DFT results

V4AlC3 MAX phase in P63/mmc by GGA-PBE => volume per atom 10.6 Å^3/atom